Relaxed structures from a DFT study of these cases:
- tricarbonyl(trimethylenemethane)ruthenium adsorbed on a full inhibitor layer of methanesulfonic acid (bound by MeSO3H → CH3SO3* + ½ H2; 5.6 per nm²) on bare TiN(100)
- the reaction [CH3O3S]* + Ru(tmm)(CO)3 → [CH3O3S]Ru(tmm)(CO)2* + CO (Ru(tmm)(CO)3 = tricarbonyl(trimethylenemethane)ruthenium) at a full inhibitor layer of methanesulfonic acid (bound by MeSO3H → CH3SO3* + ½ H2; 5.6 per nm²) on bare TiN(100)
- the reaction Ru(tmm)(CO)3 → Ru(tmm)(CO)2* + CO* (Ru(tmm)(CO)3 = tricarbonyl(trimethylenemethane)ruthenium) at a full inhibitor layer of methanesulfonic acid (bound by MeSO3H → CH3SO3* + ½ H2; 5.6 per nm²) on bare TiN(100)
- tricarbonyl(trimethylenemethane)ruthenium adsorbed on a full inhibitor layer of methanesulfonic acid (bound by MeSO3H → CH3SO3* + ½ H2; 5.6 per nm²), less one molecule per cell, on bare TiN(100)
- the reaction Ru(tmm)(CO)3 → Ru(tmm)(CO)2* + CO* (Ru(tmm)(CO)3 = tricarbonyl(trimethylenemethane)ruthenium) at a full inhibitor layer of methanesulfonic acid (bound by MeSO3H → CH3SO3* + ½ H2; 5.6 per nm²), less one molecule per cell, on bare TiN(100)
- the reaction [CH3O3S]* + Ru(tmm)(CO)3 → [CH3O3S]Ru(tmm)(CO)2* + CO (Ru(tmm)(CO)3 = tricarbonyl(trimethylenemethane)ruthenium) at a full inhibitor layer of methanesulfonic acid (bound by MeSO3H → CH3SO3* + ½ H2; 5.6 per nm²), less one molecule per cell, on bare TiN(100)

They can include metastable forms and reference structures, such as a clean host or a free molecule. Learned potentials proposed many of the starting structures, and made any amorphous part.

A slab (C17H36N80O33RuS10Ti80), relaxed in r2SCAN+rVV10 with the first 80 atoms held:
257
Lattice="13.3585 0 0 0 13.3585 0 0 0 30" pbc="T T F"
N 0 0 6
N 6.679 0 6
Ti 4.676 0.668 6
Ti 11.355 0.668 6
N 2.672 1.336 6
N 9.351 1.336 6
Ti 0.668 2.004 6
Ti 7.347 2.004 6
N 5.343 2.672 6
N 12.023 2.672 6
Ti 3.34 3.34 6
Ti 10.019 3.34 6
N 1.336 4.008 6
N 8.015 4.008 6
Ti 6.011 4.676 6
Ti 12.691 4.676 6
N 4.008 5.343 6
N 10.687 5.343 6
Ti 2.004 6.011 6
Ti 8.683 6.011 6
N 0 6.679 6
N 6.679 6.679 6
Ti 4.676 7.347 6
Ti 11.355 7.347 6
N 2.672 8.015 6
N 9.351 8.015 6
Ti 0.668 8.683 6
Ti 7.347 8.683 6
N 5.343 9.351 6
N 12.023 9.351 6
Ti 3.34 10.019 6
Ti 10.019 10.019 6
N 1.336 10.687 6
N 8.015 10.687 6
Ti 6.011 11.355 6
Ti 12.691 11.355 6
N 4.008 12.023 6
N 10.687 12.023 6
Ti 2.004 12.691 6
Ti 8.683 12.691 6
Ti 0 0 8.112
Ti 6.679 0 8.112
N 4.676 0.668 8.112
N 11.355 0.668 8.112
Ti 2.672 1.336 8.112
Ti 9.351 1.336 8.112
N 0.668 2.004 8.112
N 7.347 2.004 8.112
Ti 5.343 2.672 8.112
Ti 12.023 2.672 8.112
N 3.34 3.34 8.112
N 10.019 3.34 8.112
Ti 1.336 4.008 8.112
Ti 8.015 4.008 8.112
N 6.011 4.676 8.112
N 12.691 4.676 8.112
Ti 4.008 5.343 8.112
Ti 10.687 5.343 8.112
N 2.004 6.011 8.112
N 8.683 6.011 8.112
Ti 0 6.679 8.112
Ti 6.679 6.679 8.112
N 4.676 7.347 8.112
N 11.355 7.347 8.112
Ti 2.672 8.015 8.112
Ti 9.351 8.015 8.112
N 0.668 8.683 8.112
N 7.347 8.683 8.112
Ti 5.343 9.351 8.112
Ti 12.023 9.351 8.112
N 3.34 10.019 8.112
N 10.019 10.019 8.112
Ti 1.336 10.687 8.112
Ti 8.015 10.687 8.112
N 6.011 11.355 8.112
N 12.691 11.355 8.112
Ti 4.008 12.023 8.112
Ti 10.687 12.023 8.112
N 2.004 12.691 8.112
N 8.683 12.691 8.112
Ti 4.677 0.665 10.225
Ti 11.353 0.671 10.227
Ti 0.67 2 10.225
Ti 7.345 2.007 10.227
Ti 3.338 3.343 10.228
Ti 10.021 3.336 10.223
Ti 6.013 4.672 10.224
Ti 12.69 4.679 10.227
Ti 2.006 6.008 10.225
Ti 8.682 6.015 10.225
Ti 11.357 7.344 10.223
Ti 4.673 7.35 10.227
Ti 0.667 8.686 10.227
Ti 7.348 8.68 10.223
Ti 3.341 10.016 10.225
Ti 10.017 10.023 10.226
Ti 6.009 11.358 10.227
Ti 12.693 11.352 10.224
Ti 2.002 12.694 10.227
Ti 8.684 12.688 10.224
N 6.681 0.001 10.257
N 13.357 -0.001 10.258
N 2.673 1.337 10.257
N 9.349 1.335 10.257
N 5.342 2.671 10.257
N 12.024 2.672 10.257
N 1.334 4.007 10.257
N 8.017 4.009 10.256
N 4.009 5.344 10.258
N 10.686 5.343 10.256
N 0.002 6.68 10.257
N 6.678 6.679 10.256
N 2.67 8.014 10.258
N 9.353 8.016 10.255
N 5.345 9.352 10.257
N 12.021 9.35 10.256
N 1.338 10.688 10.257
N 8.013 10.687 10.257
N 4.006 12.022 10.258
N 10.688 12.024 10.257
N 4.684 0.65 12.289
N 11.345 0.687 12.294
N 0.676 1.986 12.29
N 7.338 2.023 12.294
N 10.028 3.322 12.287
N 3.33 3.358 12.295
N 6.021 4.658 12.287
N 12.681 4.694 12.294
N 2.013 5.994 12.291
N 8.675 6.031 12.292
N 11.364 7.33 12.287
N 4.667 7.366 12.294
N 0.658 8.701 12.294
N 7.356 8.666 12.287
N 3.348 10.001 12.289
N 10.009 10.039 12.291
N 12.699 11.337 12.288
N 6.002 11.374 12.294
N 1.994 12.709 12.295
N 8.692 12.674 12.288
Ti 6.681 0.001 12.368
Ti 2.673 1.337 12.367
Ti 9.349 1.335 12.367
Ti 5.342 2.671 12.367
Ti 12.024 2.672 12.365
Ti 1.333 4.006 12.366
Ti 8.017 4.009 12.365
Ti 4.011 5.345 12.368
Ti 10.687 5.343 12.365
Ti 0.002 6.68 12.367
Ti 6.679 6.679 12.366
Ti 2.669 8.014 12.368
Ti 9.352 8.016 12.362
Ti 5.345 9.351 12.368
Ti 12.022 9.35 12.364
Ti 1.337 10.687 12.367
Ti 8.013 10.687 12.367
Ti 4.005 12.021 12.368
Ti 10.688 12.024 12.367
Ti 13.357 13.357 12.368
O 6.93 0.116 14.389
O 9.11 1.207 14.389
O 2.922 1.45 14.391
O 5.102 2.54 14.39
O 12.267 2.782 14.393
O 1.087 3.874 14.393
O 8.268 4.126 14.387
O 10.453 5.208 14.387
O 4.27 5.456 14.389
O 6.446 6.55 14.388
O 0.249 6.79 14.394
O 2.424 7.891 14.394
O 9.596 8.136 14.378
O 11.781 9.223 14.384
O 5.596 9.465 14.391
O 7.773 10.559 14.389
O 1.583 10.795 14.393
O 3.762 11.889 14.391
O 10.934 12.139 14.389
O 13.116 13.223 14.392
S 7.958 0.785 15.242
S 3.953 2.115 15.243
S 13.298 3.443 15.244
S 9.295 4.8 15.236
S 5.299 6.124 15.243
S 10.622 8.808 15.23
S 6.625 10.133 15.244
S 2.613 11.462 15.244
S 11.964 12.8 15.245
S 1.288 7.437 15.25
H 2.352 5.39 15.73
H 4.979 0.064 15.785
H 0.971 1.394 15.785
H 10.305 2.749 15.805
H 6.322 4.073 15.788
H 11.651 6.763 15.789
H 7.655 8.084 15.79
H 3.645 9.414 15.787
H 12.983 10.747 15.792
H 8.987 12.097 15.794
O 11.433 0.511 16.041
O 7.423 1.855 16.033
O 3.419 3.182 16.04
O 12.764 4.508 16.048
O 8.763 5.881 16.015
O 4.762 7.192 16.037
O 10.086 9.88 16.017
O 6.089 11.2 16.04
O 2.079 12.529 16.042
O 0.757 8.48 16.084
C 4.561 0.898 16.343
C 0.552 2.227 16.344
C 5.907 4.909 16.345
C 1.92 6.199 16.312
C 11.227 7.6 16.338
C 7.236 8.919 16.347
C 3.223 10.246 16.345
C 12.567 11.583 16.349
C 8.566 12.932 16.348
C 9.889 3.59 16.353
H 9.328 0.068 16.945
H 3.711 0.578 16.941
H 5.326 1.386 16.942
H 13.062 1.905 16.942
H 1.317 2.719 16.941
H 5.057 4.591 16.943
H 6.673 5.395 16.946
H 1.08 5.844 16.902
H 2.677 6.684 16.924
H 10.381 7.284 16.942
H 11.988 8.101 16.93
H 6.387 8.599 16.946
H 8 9.411 16.945
H 2.372 9.923 16.94
H 3.985 10.737 16.946
H 11.716 11.267 16.948
H 13.333 12.07 16.946
H 7.716 12.614 16.946
H 9.035 3.286 16.953
H 10.653 4.081 16.951
H 12.478 5.361 18.394
H 13.205 7.034 18.607
O 8.702 5.346 19.057
C 12.708 6.184 19.06
O 10.668 9.575 19.274
C 9.573 5.904 19.545
C 10.773 8.526 19.718
H 11.868 4.041 20.412
C 12.934 5.929 20.448
Ru 11.03 6.771 20.435
H 0.238 7.958 20.837
C 12.12 4.902 21.019
C 13.089 7.098 21.256
H 12.164 4.735 22.088
C 10.098 7.051 22.079
H 13.152 6.986 22.331
O 9.568 7.209 23.081

A slab (C17H36N80O33RuS10Ti80), relaxed in r2SCAN+rVV10 with the first 80 atoms held:
257
Lattice="13.3585 0 0 0 13.3585 0 0 0 30" pbc="T T F"
N 0 0 6
N 6.679 0 6
Ti 4.676 0.668 6
Ti 11.355 0.668 6
N 2.672 1.336 6
N 9.351 1.336 6
Ti 0.668 2.004 6
Ti 7.347 2.004 6
N 5.343 2.672 6
N 12.023 2.672 6
Ti 3.34 3.34 6
Ti 10.019 3.34 6
N 1.336 4.008 6
N 8.015 4.008 6
Ti 6.011 4.676 6
Ti 12.691 4.676 6
N 4.008 5.343 6
N 10.687 5.343 6
Ti 2.004 6.011 6
Ti 8.683 6.011 6
N 0 6.679 6
N 6.679 6.679 6
Ti 4.676 7.347 6
Ti 11.355 7.347 6
N 2.672 8.015 6
N 9.351 8.015 6
Ti 0.668 8.683 6
Ti 7.347 8.683 6
N 5.343 9.351 6
N 12.023 9.351 6
Ti 3.34 10.019 6
Ti 10.019 10.019 6
N 1.336 10.687 6
N 8.015 10.687 6
Ti 6.011 11.355 6
Ti 12.691 11.355 6
N 4.008 12.023 6
N 10.687 12.023 6
Ti 2.004 12.691 6
Ti 8.683 12.691 6
Ti 0 0 8.112
Ti 6.679 0 8.112
N 4.676 0.668 8.112
N 11.355 0.668 8.112
Ti 2.672 1.336 8.112
Ti 9.351 1.336 8.112
N 0.668 2.004 8.112
N 7.347 2.004 8.112
Ti 5.343 2.672 8.112
Ti 12.023 2.672 8.112
N 3.34 3.34 8.112
N 10.019 3.34 8.112
Ti 1.336 4.008 8.112
Ti 8.015 4.008 8.112
N 6.011 4.676 8.112
N 12.691 4.676 8.112
Ti 4.008 5.343 8.112
Ti 10.687 5.343 8.112
N 2.004 6.011 8.112
N 8.683 6.011 8.112
Ti 0 6.679 8.112
Ti 6.679 6.679 8.112
N 4.676 7.347 8.112
N 11.355 7.347 8.112
Ti 2.672 8.015 8.112
Ti 9.351 8.015 8.112
N 0.668 8.683 8.112
N 7.347 8.683 8.112
Ti 5.343 9.351 8.112
Ti 12.023 9.351 8.112
N 3.34 10.019 8.112
N 10.019 10.019 8.112
Ti 1.336 10.687 8.112
Ti 8.015 10.687 8.112
N 6.011 11.355 8.112
N 12.691 11.355 8.112
Ti 4.008 12.023 8.112
Ti 10.687 12.023 8.112
N 2.004 12.691 8.112
N 8.683 12.691 8.112
Ti 4.677 0.664 10.224
Ti 11.353 0.672 10.227
Ti 0.67 2 10.224
Ti 7.346 2.007 10.227
Ti 3.338 3.343 10.227
Ti 10.021 3.336 10.225
Ti 6.013 4.672 10.224
Ti 12.689 4.679 10.226
Ti 2.006 6.008 10.224
Ti 8.681 6.014 10.226
Ti 11.356 7.343 10.223
Ti 4.674 7.351 10.227
Ti 0.667 8.686 10.226
Ti 7.348 8.68 10.223
Ti 3.341 10.016 10.224
Ti 10.017 10.023 10.225
Ti 6.009 11.358 10.226
Ti 12.693 11.352 10.223
Ti 2.002 12.694 10.227
Ti 8.685 12.687 10.224
N 6.681 0.001 10.257
N 13.357 -0.001 10.257
N 2.674 1.337 10.257
N 9.349 1.335 10.257
N 5.342 2.671 10.257
N 12.025 2.673 10.257
N 1.334 4.007 10.256
N 8.017 4.008 10.258
N 4.01 5.344 10.257
N 10.685 5.342 10.257
N 0.002 6.68 10.256
N 6.677 6.678 10.257
N 2.67 8.014 10.257
N 9.353 8.016 10.256
N 5.345 9.352 10.257
N 12.021 9.35 10.255
N 1.338 10.688 10.257
N 8.013 10.686 10.257
N 4.006 12.022 10.257
N 10.689 12.024 10.257
N 4.684 0.65 12.289
N 11.346 0.687 12.294
N 0.677 1.986 12.289
N 7.338 2.022 12.294
N 10.028 3.322 12.291
N 3.331 3.358 12.294
N 6.02 4.658 12.289
N 12.682 4.694 12.294
N 2.013 5.994 12.287
N 8.675 6.03 12.294
N 11.364 7.33 12.287
N 4.667 7.366 12.294
N 0.658 8.701 12.292
N 7.356 8.666 12.287
N 3.348 10.001 12.288
N 10.009 10.038 12.291
N 12.699 11.338 12.287
N 6.002 11.373 12.294
N 1.995 12.709 12.294
N 8.692 12.673 12.287
Ti 6.68 0 12.366
Ti 2.674 1.337 12.367
Ti 9.348 1.335 12.366
Ti 5.342 2.671 12.367
Ti 12.026 2.673 12.365
Ti 1.335 4.007 12.365
Ti 8.018 4.009 12.368
Ti 4.01 5.344 12.367
Ti 10.685 5.342 12.367
Ti 0.001 6.679 12.365
Ti 6.677 6.678 12.367
Ti 2.67 8.014 12.366
Ti 9.352 8.015 12.363
Ti 5.346 9.352 12.368
Ti 12.022 9.351 12.362
Ti 1.337 10.688 12.367
Ti 8.013 10.686 12.367
Ti 4.005 12.021 12.369
Ti 10.689 12.024 12.366
Ti 13.357 13.357 12.367
O 6.927 0.109 14.389
O 9.107 1.198 14.388
O 2.921 1.452 14.391
O 5.102 2.54 14.391
O 12.279 2.789 14.392
O 1.102 3.876 14.392
O 8.265 4.131 14.394
O 10.449 5.212 14.394
O 4.259 5.458 14.391
O 6.442 6.546 14.392
O 0.249 6.786 14.387
O 2.426 7.885 14.388
O 9.599 8.132 14.383
O 11.779 9.227 14.379
O 5.596 9.461 14.391
O 7.772 10.555 14.389
O 1.584 10.8 14.389
O 3.765 11.887 14.391
O 10.937 12.138 14.389
O 13.119 13.224 14.391
S 7.956 0.774 15.242
S 3.953 2.114 15.244
S 13.312 3.449 15.243
S 9.307 4.772 15.249
S 5.29 6.123 15.243
S 1.272 7.466 15.237
S 10.626 8.81 15.23
S 6.624 10.13 15.244
S 2.614 11.462 15.244
S 11.967 12.801 15.243
H 10.314 2.698 15.741
H 4.976 0.062 15.783
H 0.97 1.393 15.787
H 6.312 4.07 15.787
H 2.305 5.425 15.8
H 11.643 6.759 15.79
H 7.655 8.083 15.792
H 3.639 9.412 15.787
H 12.987 10.748 15.791
H 8.984 12.083 15.788
O 11.435 0.511 16.039
O 7.423 1.843 16.037
O 3.421 3.181 16.044
O 12.782 4.516 16.046
O 4.756 7.19 16.04
O 0.728 8.538 16.019
O 10.089 9.882 16.016
O 6.087 11.197 16.038
O 2.081 12.531 16.041
O 8.788 5.825 16.078
C 4.56 0.895 16.343
C 0.558 2.23 16.344
C 9.918 3.529 16.319
C 5.898 4.906 16.344
C 11.229 7.602 16.338
C 7.236 8.917 16.348
C 3.219 10.245 16.345
C 12.571 11.584 16.347
C 8.566 12.918 16.344
C 1.885 6.262 16.351
H 9.331 0.049 16.941
H 3.709 0.575 16.939
H 5.324 1.382 16.942
H 13.065 1.915 16.943
H 1.326 2.715 16.94
H 9.075 3.212 16.927
H 10.701 3.994 16.911
H 5.05 4.591 16.946
H 6.667 5.394 16.938
H 2.644 6.761 16.948
H 10.372 7.296 16.932
H 11.991 8.089 16.941
H 6.385 8.598 16.946
H 7.998 9.409 16.948
H 2.37 9.924 16.944
H 3.983 10.733 16.946
H 11.72 11.269 16.946
H 13.338 12.071 16.944
H 7.717 12.599 16.944
H 1.035 5.946 16.951
H 12.38 5.273 18.377
H 10.615 5.719 18.613
O 1.355 8.272 19.04
C 11.598 5.596 19.054
O 10.181 9.31 19.297
C 0.383 7.917 19.528
C 10.942 8.571 19.726
H 0.465 4.952 20.378
C 11.678 5.259 20.44
Ru 12.173 7.283 20.425
H 9.67 5.971 20.852
C 12.995 5.276 20.996
C 10.666 5.849 21.261
H 13.113 5.137 22.063
C 12.535 8.181 22.072
H 10.728 5.727 22.335
O 12.735 8.682 23.081

A slab (C17H36N80O33RuS10Ti80), relaxed in r2SCAN+rVV10 with the first 80 atoms held:
257
Lattice="13.3585 0 0 0 13.3585 0 0 0 30" pbc="T T F"
N 0 0 6
N 6.679 0 6
Ti 4.676 0.668 6
Ti 11.355 0.668 6
N 2.672 1.336 6
N 9.351 1.336 6
Ti 0.668 2.004 6
Ti 7.347 2.004 6
N 5.343 2.672 6
N 12.023 2.672 6
Ti 3.34 3.34 6
Ti 10.019 3.34 6
N 1.336 4.008 6
N 8.015 4.008 6
Ti 6.011 4.676 6
Ti 12.691 4.676 6
N 4.008 5.343 6
N 10.687 5.343 6
Ti 2.004 6.011 6
Ti 8.683 6.011 6
N 0 6.679 6
N 6.679 6.679 6
Ti 4.676 7.347 6
Ti 11.355 7.347 6
N 2.672 8.015 6
N 9.351 8.015 6
Ti 0.668 8.683 6
Ti 7.347 8.683 6
N 5.343 9.351 6
N 12.023 9.351 6
Ti 3.34 10.019 6
Ti 10.019 10.019 6
N 1.336 10.687 6
N 8.015 10.687 6
Ti 6.011 11.355 6
Ti 12.691 11.355 6
N 4.008 12.023 6
N 10.687 12.023 6
Ti 2.004 12.691 6
Ti 8.683 12.691 6
Ti 0 0 8.112
Ti 6.679 0 8.112
N 4.676 0.668 8.112
N 11.355 0.668 8.112
Ti 2.672 1.336 8.112
Ti 9.351 1.336 8.112
N 0.668 2.004 8.112
N 7.347 2.004 8.112
Ti 5.343 2.672 8.112
Ti 12.023 2.672 8.112
N 3.34 3.34 8.112
N 10.019 3.34 8.112
Ti 1.336 4.008 8.112
Ti 8.015 4.008 8.112
N 6.011 4.676 8.112
N 12.691 4.676 8.112
Ti 4.008 5.343 8.112
Ti 10.687 5.343 8.112
N 2.004 6.011 8.112
N 8.683 6.011 8.112
Ti 0 6.679 8.112
Ti 6.679 6.679 8.112
N 4.676 7.347 8.112
N 11.355 7.347 8.112
Ti 2.672 8.015 8.112
Ti 9.351 8.015 8.112
N 0.668 8.683 8.112
N 7.347 8.683 8.112
Ti 5.343 9.351 8.112
Ti 12.023 9.351 8.112
N 3.34 10.019 8.112
N 10.019 10.019 8.112
Ti 1.336 10.687 8.112
Ti 8.015 10.687 8.112
N 6.011 11.355 8.112
N 12.691 11.355 8.112
Ti 4.008 12.023 8.112
Ti 10.687 12.023 8.112
N 2.004 12.691 8.112
N 8.683 12.691 8.112
Ti 4.677 0.666 10.222
Ti 11.354 0.669 10.23
Ti 0.668 1.998 10.227
Ti 7.346 2.007 10.225
Ti 3.337 3.343 10.225
Ti 10.021 3.335 10.223
Ti 6.012 4.672 10.223
Ti 12.688 4.678 10.225
Ti 2.005 6.009 10.222
Ti 8.68 6.014 10.224
Ti 11.356 7.344 10.223
Ti 4.674 7.351 10.225
Ti 0.666 8.687 10.228
Ti 7.349 8.68 10.223
Ti 3.343 10.016 10.222
Ti 10.018 10.023 10.23
Ti 6.013 11.358 10.224
Ti 12.691 11.354 10.233
Ti 2 12.695 10.23
Ti 8.688 12.687 10.227
N 6.682 0.001 10.255
N 2.672 1.337 10.257
N 9.35 1.335 10.256
N 5.341 2.671 10.256
N 12.024 2.672 10.257
N 1.333 4.006 10.255
N 8.016 4.008 10.255
N 4.009 5.344 10.256
N 10.684 5.342 10.256
N 0.001 6.68 10.256
N 6.677 6.679 10.256
N 2.67 8.015 10.256
N 9.352 8.016 10.255
N 5.346 9.352 10.256
N 12.021 9.351 10.258
N 1.337 10.689 10.257
N 8.015 10.687 10.257
N 4.007 12.023 10.254
N 10.689 12.023 10.262
N 13.356 13.357 10.264
N 4.685 0.652 12.284
N 11.345 0.685 12.3
N 0.676 1.986 12.292
N 7.338 2.024 12.29
N 10.027 3.322 12.286
N 3.329 3.36 12.291
N 6.019 4.658 12.286
N 12.678 4.694 12.29
N 2.012 5.994 12.284
N 8.671 6.029 12.289
N 11.361 7.326 12.285
N 4.666 7.367 12.292
N 0.659 8.701 12.294
N 7.355 8.666 12.287
N 3.354 10 12.28
N 10.008 10.036 12.297
N 12.7 11.339 12.312
N 6.006 11.375 12.291
N 1.997 12.711 12.298
N 8.693 12.674 12.293
Ti 6.684 0.003 12.364
Ti 13.35 -0.001 12.378
Ti 2.671 1.335 12.369
Ti 9.352 1.335 12.366
Ti 5.34 2.671 12.367
Ti 12.023 2.672 12.368
Ti 1.334 4.007 12.363
Ti 8.015 4.008 12.365
Ti 4.009 5.345 12.367
Ti 10.684 5.342 12.367
Ti 0.001 6.679 12.366
Ti 6.676 6.678 12.367
Ti 2.671 8.013 12.366
Ti 9.347 8.012 12.362
Ti 12.016 9.346 12.365
Ti 5.347 9.352 12.367
Ti 1.344 10.69 12.362
Ti 8.015 10.687 12.368
Ti 4.016 12.025 12.36
Ti 10.691 12.026 12.375
O 6.925 0.135 14.376
O 9.118 1.215 14.389
O 2.922 1.451 14.385
O 5.098 2.544 14.385
O 12.266 2.779 14.391
O 1.082 3.895 14.373
O 8.259 4.12 14.382
O 10.437 5.21 14.384
O 4.258 5.462 14.385
O 6.438 6.551 14.387
O 0.253 6.786 14.385
O 2.434 7.874 14.387
O 9.57 8.103 14.389
O 11.752 9.174 14.38
O 5.597 9.472 14.389
O 7.779 10.555 14.392
O 1.65 10.786 14.365
O 3.816 11.89 14.381
O 10.923 12.157 14.437
O 13.077 13.273 14.447
S 7.951 0.805 15.231
S 3.942 2.133 15.238
S 13.296 3.465 15.232
S 9.284 4.79 15.238
S 5.286 6.129 15.24
S 1.284 7.449 15.24
S 10.606 8.757 15.24
S 6.623 10.142 15.243
S 2.661 11.469 15.228
S 12.027 12.656 15.3
H 13.128 10.593 15.433
H 4.96 0.092 15.827
H 1.005 1.44 15.773
H 10.315 2.75 15.802
H 6.308 4.079 15.791
H 2.308 5.4 15.79
H 11.641 6.712 15.789
H 7.63 8.089 15.818
H 3.667 9.419 15.8
H 8.98 12.123 15.791
O 7.414 1.881 16.013
O 3.398 3.213 16.009
O 12.754 4.533 16.02
O 8.745 5.861 16.025
O 4.751 7.2 16.031
O 0.748 8.518 16.033
O 10.079 9.829 16.04
O 6.091 11.22 16.027
O 2.111 12.546 15.998
C 12.727 11.306 16.138
O 11.541 0.2 16.34
C 0.553 2.258 16.326
C 5.889 4.914 16.346
C 1.889 6.235 16.344
C 11.226 7.55 16.344
C 3.239 10.256 16.346
C 8.55 12.96 16.336
C 4.543 0.939 16.366
C 9.894 3.588 16.351
C 7.214 8.933 16.362
H 11.923 10.871 16.719
H 0.148 11.713 16.776
H 9.301 0.1 16.944
H 13.051 1.91 16.892
H 10.655 4.087 16.946
H 5.036 4.597 16.94
H 6.65 5.403 16.948
H 1.038 5.918 16.942
H 2.651 6.726 16.944
H 11.998 8.047 16.927
H 2.368 9.941 16.916
H 7.698 12.646 16.932
H 3.692 0.64 16.975
H 5.309 1.441 16.953
H 1.28 2.752 16.966
H 9.049 3.273 16.959
H 10.387 7.235 16.959
H 6.356 8.629 16.957
H 7.977 9.423 16.963
H 3.98 10.738 16.977
H 11.096 10.635 18.591
C 0.3 0.204 18.744
Ru 11.781 0.084 18.759
H 9.184 12.15 18.784
O 1.439 0.273 18.905
C 11.478 1.931 18.941
C 5.414 11.872 18.936
O 6.014 12.826 18.928
O 11.305 3.033 19.233
C 11.634 11.244 19.31
C 9.745 12.746 19.493
H 12.55 10.824 19.706
H 9.184 0.139 20.034
C 10.885 12.154 20.106
C 11.691 13.077 20.863
H 12.622 12.723 21.289
H 11.193 0.499 21.426
